We ran r2SCAN+rVV10 on SnF4-adsorbed hydroxylated α-Al2O3 (0001) surface, 15.3 bridging OH groups/nm² (coverage 0.73 per nm², intact) (remark: not checked against measurements; at best metastable, as a reacted form is lower in r2SCAN+rVV10; a bond of the surface opens) and found that its adsorption energy (negative if bound) is -2.31 eV.